* ReAu3AlSi (space group No. 11): DFT (r2SCAN) mean atomic volume 16 Å³ per atom
* YAlSiTe (space group No. 164): r2SCAN+rVV10 mean atomic volume 26 Å³ per atom
* Sn3Sb4 (space group No. 166): r2SCAN+rVV10 mean atomic volume 29 Å³ per atom
* DyY3S6 (space group No. 11): r2SCAN+rVV10 mean atomic volume 21 Å³ per atom
* RbBa7Zr8O24 (space group No. 221): DFT (r2SCAN) mean atomic volume 15 Å³ per atom
* Lu8Ge3RuO20 (space group No. 1): DFT (r2SCAN) mean atomic volume 13 Å³ per atom
* Nb2Te3SeI4 (space group P1): r2SCAN+rVV10 mean atomic volume 33 Å³ per atom
* MgAs2O6 (space group P42/mnm): r2SCAN+rVV10 mean atomic volume 9 Å³ per atom
* MoB2O6 (space group Pmn21): DFT (r2SCAN) mean atomic volume 12 Å³ per atom
* Th2SiTe2 (space group No. 166): r2SCAN+rVV10 mean atomic volume 34 Å³ per atom
* Ni6IrCu (space group P4/nmm): DFT (r2SCAN) mean atomic volume 11 Å³ per atom
* Mg4Ni3Ga2O10 (space group C2): hybrid DFT (HSE06) mean atomic volume 10 Å³ per atom
* HfTi2N3 (space group No. 71): DFT (r2SCAN) mean atomic volume 10 Å³ per atom
* Co2Pt2N (space group No. 139): DFT (r2SCAN) mean atomic volume 12 Å³ per atom
* RbYSn2O6 (space group P21/c): r2SCAN+rVV10 mean atomic volume 14 Å³ per atom
* Sr12PbBi5PtSc5O36 (space group No. 1): r2SCANh mean atomic volume 14 Å³ per atom